DFT results

| Crystal | Symmetry | Theory | Result |
|---|---|---|---|
| tetragonal InPt₂Hf₂Sb | I4̄2d | vdW-DF-cx | atomic volume 21.3 Å³ per atom |
| Cd5ZnSe6 | P1 | HSE06 | calculated width of the largest electronic gap close to EF 1.641 eV; calculated energy gap between occupied and unoccupied states 1.641 eV |